Simulation summary

formula & space group & functional & formation energy from the elements [eV atom⁻¹] \\
\hline
MgZrAu2 & #225 & r2SCAN & -0.64 \\
KSiO(BO3) & P321 & r2SCAN & -2.63 \\
Ca2La2GaBr5 & #12 & rev-vdW-DF2 & -1.60 \\
(CNCl)4(CCl4) & #81 & r2SCAN+D4 & 0.15 \\
Cu5Rh3O8 & R-3m & r2SCAN & -0.78 \\
LuCuGeSe4 & #74 & r2SCAN+rVV10 & -0.80 \\
CoAsO4 & #74 & r2SCAN+U & -1.22 \\
Rb2(OH)2·H2O & #1 & r2SCAN+rVV10 & -1.37 \\
LaSc(BO3)2 & #148 & PBE & -3.05 \\
Heusler Rh2CuSn & #225 & r2SCAN & -0.37 \\
Be4BO4N & #160 & PBE & -2.37 \\
IrTeBr & #216 & r2SCAN+rVV10 & -0.29 \\
BaCu2Se2 & #139 & optB86b-vdW & -0.91 \\
cesium cadmium triiodide (CsCdI3) & #194 & PBE & -0.99 \\
Sc2HfPt5 & #123 & PBE & -1.04 \\
Pt4Sb3TeCl & #6 & r2SCAN & -0.40 \\